Relaxed structures from a DFT study of interstitial O near the interface of amorphous HfO2 on amorphous InGaZn4O7

They can include metastable forms and reference structures, such as a clean host or a free molecule. Learned potentials proposed many of the starting structures, and made any amorphous part.

A periodic cell (Ga22Hf80In22O315Zn88, charge -2), relaxed in HSE06:
527
Lattice="11 11 0 -11 11 0 0 0 26.5684" pbc="T T T"
O -6.606 8.607 0.071
O 4.35 8.567 0.134
O -0.04 7.088 0.512
O -0.079 18.122 0.51
O 2.932 6.433 0.619
O 2.925 17.485 0.666
In 1.477 2.472 0.843
O -1.3 20.501 0.834
O 6.738 8.935 0.922
O -4.245 8.96 0.925
O -1.285 9.465 0.885
In 1.451 13.497 0.851
Zn 0.159 10.763 1.038
Zn 0.142 21.778 1.041
Zn -3.673 7.097 1.103
Zn -3.653 18.082 1.078
O -4.843 5.537 1.336
O -4.833 16.532 1.318
O 1.201 4.439 1.421
Zn 2.841 8.327 1.441
Zn -8.131 8.381 1.404
O -9.129 9.98 1.44
Zn 5.894 12.738 1.41
Zn -5.089 12.781 1.421
O 1.826 9.909 1.545
O 5.119 10.934 1.528
O -5.839 10.969 1.501
O 1.283 15.467 1.452
In -3.013 10.485 1.572
In 7.962 10.467 1.571
O -0.137 1.562 2.019
Zn 4.416 6.024 1.956
O -0.141 12.566 2.022
Zn 4.409 17.037 1.97
Zn -0.852 18.907 2.143
Zn -0.825 7.889 2.167
Zn 3.284 11.035 2.178
Zn -7.673 11.066 2.154
O -3.175 12.407 2.295
O 7.823 12.39 2.297
Zn 5.511 9.117 2.511
Zn -5.473 9.16 2.505
O -8.373 12.862 2.475
O 2.61 12.853 2.474
O -5.576 14.194 2.624
O 5.402 14.185 2.581
O -2.12 4.09 2.696
Zn -4.099 4.341 2.71
O -2.108 15.107 2.696
Zn -4.088 15.367 2.713
Ga -1.704 2.331 2.773
O -2.568 7.221 2.771
Ga -1.701 13.346 2.77
O -2.572 18.224 2.772
O -6.781 7.819 2.862
O 4.203 7.782 2.885
Zn 1.458 5.15 3.158
Zn 1.479 16.166 3.197
O 3.438 5.396 3.579
O 0.112 6.5 3.64
O -3.962 9.95 3.583
O 7.029 9.927 3.574
O 3.461 16.418 3.612
Zn 0.982 1.835 3.717
Zn 0.98 12.84 3.729
In -7.261 14.206 3.736
In 3.739 14.193 3.728
O 0.116 17.494 3.652
O -0.759 9.16 3.925
O -0.745 20.164 3.897
O -7.021 10.581 4.013
O 3.957 10.582 4.036
In -1.97 5.686 4.118
In -1.957 16.696 4.129
O 1.714 3.526 4.407
Zn -2.789 8.658 4.41
Zn 8.21 8.663 4.432
Zn -5.227 11.226 4.417
Zn 5.762 11.187 4.415
O 1.732 14.53 4.428
O -1.038 1.862 4.506
O -1.039 12.874 4.506
O -3.923 4.869 4.627
Ga 3.589 7.01 4.622
O 2.175 8.345 4.595
O -3.909 15.873 4.636
Ga 3.619 18.054 4.595
O 2.184 19.352 4.585
Zn -0.869 10.934 4.735
Zn 10.136 10.923 4.741
Ga 0.391 7.941 4.769
Ga 0.394 18.946 4.76
O 5.011 13.066 5.046
O -9.729 11.298 5.096
O 1.255 11.294 5.111
O -5.997 13.079 5.062
Ga -8.266 10.03 5.179
Ga 2.718 10.018 5.193
Zn -4.632 14.361 5.516
Zn 6.364 14.351 5.501
O -2.726 7.183 5.655
O -5.949 7.396 5.693
O 5.034 7.37 5.706
O -2.721 18.182 5.667
O -0.965 4.953 5.846
Zn 1.041 4.684 5.885
Zn 1.046 15.685 5.911
O -0.956 15.957 5.863
Zn -1.435 3.051 6.102
Zn -4.485 6.141 6.092
O -2.11 10.422 6.125
O 8.894 10.392 6.12
Zn -1.434 14.06 6.109
Zn -4.48 17.143 6.097
O 2.388 6.08 6.21
O 2.376 17.092 6.273
O 5.994 10.82 6.397
O -5 10.863 6.403
Ga 1.184 1.353 6.648
O 0.081 7.932 6.575
O 0.077 18.933 6.562
Ga 1.181 12.337 6.668
O -3.231 13.42 6.749
O 7.766 13.403 6.728
Zn 5.303 8.934 6.844
Zn -5.654 8.984 6.776
Zn -6.328 12.334 6.804
Zn 4.676 12.294 6.781
O 0.474 3.005 6.911
O -7.708 9.497 6.888
O 3.269 9.48 6.906
Ga 7.672 11.485 6.943
O 0.473 13.992 6.924
O -5.651 15.499 6.905
O 5.343 15.509 6.889
Ga -3.319 11.513 6.963
In -1.551 6.575 7.313
In -1.544 17.579 7.335
Zn -0.816 9.573 7.367
O -8.154 12.119 7.394
O 2.853 12.101 7.393
Zn -0.794 20.568 7.399
Zn 3.705 5.326 7.479
Zn 3.695 16.309 7.499
Zn 2.003 7.684 7.55
Zn 1.978 18.675 7.556
O 0.083 0.33 7.702
O 0.083 11.315 7.73
O -3.388 5.546 7.978
O -3.385 16.545 7.996
O 6.274 8.333 8.436
O -4.675 8.354 8.375
In 6.553 14.672 8.426
Ga -8.337 10.471 8.48
Ga 2.673 10.459 8.505
O -5.784 13.046 8.549
O 5.236 13.01 8.517
In -4.449 14.696 8.469
Zn 0.637 3.897 8.72
O -0.313 5.594 8.698
O -1.637 8.402 8.736
Zn 0.643 14.893 8.725
O -0.327 16.571 8.729
O -1.612 19.382 8.748
O 3.48 6.895 8.775
O -3.325 11.266 8.77
O 7.679 11.252 8.75
O 1.421 20.128 8.813
O 2.599 4.165 8.916
O 1.437 9.115 8.852
O 2.612 15.156 8.893
O 3.475 17.922 8.863
Zn 3.331 13.367 9.225
Zn -7.696 13.379 9.264
Ga 0.245 0.943 9.443
Zn -6.367 8.366 9.513
Ga 0.252 11.935 9.468
In -4.253 6.458 9.634
O 4.194 10.247 9.639
O -6.813 10.269 9.603
Zn -5.253 11.534 9.621
Zn 5.761 11.513 9.635
In -4.246 17.505 9.632
Zn 4.574 8.309 9.711
O -0.315 2.61 9.81
In -3.329 9.343 9.831
In 7.72 9.344 9.834
O -8.951 11.798 9.825
O 2.058 11.808 9.821
O -0.301 13.608 9.831
O 5.337 15.911 10.02
O -5.644 15.947 10.06
In -0.119 8.959 10.267
In -0.046 19.969 10.343
In 3.303 5.569 10.432
Ga -0.709 5.944 10.432
O -0.896 10.897 10.398
O 10.11 10.896 10.366
Zn 8.265 12.384 10.4
O -3.658 14.144 10.43
O 7.364 14.151 10.362
In 3.291 16.534 10.45
Zn -2.764 12.371 10.465
Ga -0.705 16.945 10.466
O -2.548 6.113 10.865
O -4.94 7.977 10.874
O 6.236 8.045 10.949
O -2.548 17.131 10.881
O 0.504 7.17 11.049
O 0.576 18.127 11.036
O -4.1 10.995 11.115
O 6.959 10.996 11.119
O -6.983 13.149 11.114
O 4.079 13.118 11.06
Zn -5.461 14.391 11.413
Zn 5.591 14.363 11.37
O -2.066 8.865 11.484
O -1.996 19.873 11.48
Zn -2.508 4.238 11.6
O 3.753 7.359 11.578
In -7.662 11.025 11.562
In 3.363 11.029 11.562
O -0.504 4.583 11.655
Zn -2.582 15.3 11.655
O -0.572 15.586 11.726
Zn -0.235 2.639 11.8
Zn -0.258 13.655 11.793
O -9.386 9.823 11.903
O 1.602 9.932 11.956
O 2.43 4.753 12.144
Zn 2.032 8.071 12.1
O 2.301 15.626 12.062
O 3.727 17.906 12.095
Zn 9.359 10.698 12.223
O 9.038 12.689 12.244
Zn 2.086 18.988 12.197
Zn -1.587 10.625 12.258
O -1.933 12.612 12.307
Zn 2.731 13.703 12.402
Zn 2.671 2.721 12.466
O -6.261 9.734 12.523
Zn -2.694 18.427 12.547
Zn -2.612 7.357 12.57
Ga -5.817 7.945 12.643
Ga 5.174 8.035 12.622
O 4.797 9.847 12.622
O 0.999 1.873 13.003
Zn 0.609 5.506 13.037
Zn -4.636 10.804 12.984
Zn 6.482 10.792 13.013
O 1.003 12.884 12.996
Zn 0.553 16.492 13.082
O -5.828 15.039 13.224
O 5.183 15.044 13.163
O -4.38 7.022 13.401
O -2.767 4.104 13.508
O 6.547 7.071 13.452
O -7.211 11.875 13.508
O 3.652 11.975 13.484
O -2.807 15.124 13.572
Zn 3.546 16.159 13.559
O 1.472 7.201 13.707
Zn -9.983 10.883 13.686
Zn 1.037 10.9 13.716
O 6.499 12.656 13.73
Zn 3.484 4.958 13.815
O -4.462 12.629 13.831
O 1.35 18.167 13.771
O -0.844 21.068 13.8
Zn -4.423 5.096 13.927
O -1.414 6.617 13.937
O -0.776 9.954 13.862
Ga -2.735 13.291 13.889
Ga 8.239 13.276 13.887
O -1.448 17.743 13.934
Zn -4.488 16.116 14.039
O -3.751 9.596 14.281
Zn -0.246 19.236 14.349
O 2.925 3.14 14.429
Zn -0.24 8.088 14.389
O 7.311 9.643 14.381
O 2.974 14.254 14.387
O 0.015 4.34 14.517
O 4.509 8.233 14.647
Zn -6.95 10.164 14.55
Zn 4.029 10.285 14.6
O -0.053 15.304 14.641
O -6.377 8.195 14.663
Hf -6.218 13.224 14.735
Hf 4.797 13.261 14.665
O -8.813 9.588 14.844
O 2.122 9.747 14.945
Hf 1.16 13.741 14.979
O 9.325 12.429 15.073
Hf 1.029 2.723 15.216
O -1.662 12.534 15.174
Hf -1.659 5.122 15.384
Hf 2.563 7.731 15.404
Hf -2.18 10.274 15.407
Hf -1.67 16.32 15.383
O 3.246 16.743 15.39
O 3.163 5.811 15.494
Hf -4.42 7.849 15.502
Hf 6.642 7.946 15.517
O -9.897 11.783 15.482
Hf 2.504 18.617 15.47
O -3.66 5.894 15.599
Hf 8.944 10.376 15.551
O -3.668 16.953 15.634
O 0.991 11.932 15.655
O 4.643 11.731 16.018
O -0.231 20.39 16.049
O -2.916 3.627 16.057
O -2.471 8.313 16.15
O -6.224 11.73 16.096
O -5.82 14.821 16.059
O 5.136 14.769 16.058
O 0.649 7.611 16.163
O -2.751 14.785 16.215
O -2.492 19.386 16.287
O 7.369 11.655 16.437
O 0.854 18.192 16.402
O -0.593 9.83 16.521
O -3.38 11.44 16.56
O 2.095 3.41 16.82
O 1.848 14.391 16.806
O -0.338 2.932 16.857
O 5.866 9.179 16.942
Hf -9.528 10.34 16.852
Hf 1.369 10.363 16.929
O -5.573 6.592 16.97
O 5.422 6.585 17.022
O -5.054 9.116 16.988
O -8.013 8.854 17.139
Hf 3.411 15.693 17.12
Hf 3.551 4.736 17.204
O 2.893 8.806 17.183
Hf 8.849 13.004 17.216
Hf -2.206 13.087 17.195
O -1.28 16.974 17.248
Hf -4.397 4.761 17.257
O -1.278 5.82 17.276
O 9.6 11.049 17.443
Hf -4.318 15.755 17.381
Hf -0.791 7.91 17.528
Hf -0.713 18.953 17.47
Hf 5.829 11.17 17.586
Hf -5.087 11.077 17.65
Hf -6.463 7.97 18.139
Hf 4.531 7.993 18.13
O 2.035 11.787 18.118
O -9.231 11.875 18.069
O -0.756 14.495 18.116
O -0.778 11.99 18.202
O -3.675 13.875 18.327
O 3.057 17.293 18.334
O 3.078 6.337 18.411
Hf 0.941 2.578 18.501
O -3.257 3.406 18.458
Hf 0.946 13.366 18.5
O 4.937 15.282 18.464
O 0.503 20.395 18.486
O 0.341 9.491 18.634
O -5.964 15.302 18.564
O -3.468 6.045 18.813
O -3.341 16.861 18.833
O -2.175 8.657 18.936
O -6.231 9.915 18.928
O 4.766 9.933 18.93
O -3.462 11.281 19.011
O 7.501 11.565 19.007
O -2.068 19.689 18.991
O -1.02 1.922 19.067
O 2.518 3.876 19.163
O -5.846 12.508 19.224
O 5.131 12.567 19.193
O 2.343 14.861 19.2
Hf -1.468 16.108 19.238
Hf -1.912 4.848 19.3
O 0.471 7.077 19.304
O 0.336 17.914 19.349
Hf -1.584 10.613 19.527
Hf 9.326 10.764 19.476
O 0.044 4.399 19.828
O -5.395 7.509 19.843
O 5.643 7.501 19.803
Hf 1.813 5.702 20.006
Hf -6.745 14.229 20.103
Hf 4.209 14.261 20.054
Hf 1.858 16.723 20.096
Hf -3.322 7.636 20.228
Hf 7.705 7.713 20.252
Hf -3.751 12.984 20.297
Hf 1.074 19.817 20.297
Hf 1.074 8.79 20.366
O -2.36 14.665 20.432
O -8.528 10.314 20.525
Hf 4.347 10.978 20.52
O 0.647 13.034 20.497
O 0.992 2.006 20.553
O 2.408 10.349 20.557
Hf -6.557 10.961 20.558
Hf 7.204 12.982 20.566
O -0.039 15.7 20.73
O 2.72 18.588 20.7
O -2.435 3.634 20.813
O -1.961 12.157 20.787
O -1.958 6.297 20.892
O 2.672 7.584 20.855
O -0.114 21.364 20.945
O -0.118 10.37 21.036
O -1.995 17.432 20.962
O 8.934 12.034 21.135
O 3.347 12.696 21.148
O -5.052 14.395 21.139
O 5.866 14.488 21.122
O 3.596 5.048 21.179
O 3.564 16.025 21.2
Hf -0.76 2.587 21.341
O -2.612 9.51 21.304
O 8.288 9.544 21.257
O -7.488 12.636 21.292
O -4.749 11.486 21.418
O 6.109 11.471 21.442
Hf 4.711 7.32 21.62
Hf -0.963 13.758 21.57
Hf -6.316 7.379 21.672
Hf 1.592 11.756 21.807
O -6.227 9.432 21.897
O 4.675 9.409 21.86
Hf -9.268 11.688 21.86
O -0.058 7.982 22.026
O -0.021 19.058 22.038
O -4.243 7.922 22.132
O 6.701 7.97 22.145
O 1.234 5.822 22.197
O 1.388 16.948 22.332
Hf -0.776 16.923 22.498
O 5.805 5.852 22.618
Hf -4.309 9.979 22.648
O -5.302 5.896 22.689
Hf -0.925 6.005 22.652
Hf 9.803 9.906 22.716
Hf 6.521 9.988 22.734
O -3.109 13.492 22.696
Hf -1.053 9.812 22.813
O 7.404 13.319 22.784
O -0.073 1.156 22.856
O -0.713 3.967 22.912
O -0.146 12.171 22.931
O 1.761 3.249 22.971
O 1.529 9.709 22.961
O -9.2 9.753 23.011
O 1.731 14.221 22.956
Hf -4.433 15.036 22.99
Hf 6.46 15.053 23.049
Hf 2.963 4.689 23.091
Hf 2.921 15.675 23.131
O -0.684 14.956 23.2
O 3.595 7.129 23.321
Hf 1.607 7.66 23.302
O 3.559 18.287 23.383
Hf 1.542 18.771 23.414
O -2.784 5.423 23.512
O -2.719 16.443 23.474
O -2.673 10.789 23.603
O 8.217 10.789 23.633
O -6.387 14.508 23.642
O -2.055 8.06 23.683
O 4.569 14.48 23.677
O -2.153 19.213 23.704
O 2.387 11.941 23.752
O -8.64 12.025 23.843
Hf -3.93 7.074 24.107
Hf -3.894 18.053 24.059
O 5.656 11.503 24.275
O -5.259 11.642 24.264
Hf 0.559 2.44 24.434
O -0.028 17.727 24.447
O 0.03 6.733 24.461
O 5.99 8.826 24.505
O -4.848 8.914 24.476
Hf 0.523 13.46 24.494
Hf -3.221 12.457 24.629
O -0.199 20.654 24.603
Hf 7.678 12.455 24.657
Zn -1.876 4.037 24.795
O 2.449 5.647 24.822
O -0.26 9.676 24.762
O -1.478 2.064 24.938
Hf 1.807 10.399 24.949
Hf 4.025 12.842 24.871
Hf -6.93 12.9 24.86
Zn -1.872 15.112 24.891
O 2.47 16.614 24.885
Hf -9.146 10.422 25.011
O -3.827 14.518 24.986
O 7.171 14.55 25.033
O 2.195 8.394 25.134
O -1.448 13.088 25.117
O 5.6 6.087 25.242
O -5.412 6.112 25.279
O 2.109 19.385 25.284
Hf 3.901 7.121 25.444
Hf 3.871 18.125 25.467
O 2.372 2.913 25.613
O -0.052 4.115 25.59
Hf -1.128 8.078 25.633
O 2.364 13.857 25.595
Hf -1.143 19.116 25.563
O -0.025 15.106 25.736
O -7.323 11.023 25.754
O 3.603 10.994 25.788
O -2.827 7.061 25.906
O -2.811 18.042 25.879
O 0.786 0.869 26.028
Hf -5.43 10.186 26.043
O 0.811 11.847 26.041
Hf 5.502 10.139 26.075
Hf 1.079 5.595 26.342
O -3.703 11.368 26.32
Zn -5.101 15.386 26.256
Zn 5.895 15.375 26.299
O 7.208 11.37 26.354
O -5.937 13.618 26.416
O 5.08 13.574 26.38
Hf 1.07 16.643 26.391
